Simulation summary

[DFT-HSE06] trigonal GaIn2La3 (space group P-3m1, No. 164), +1.6% (11-20) biaxial strain, out-of-plane dimension fixed: calculated VBM–CBM gap = 0.0 eV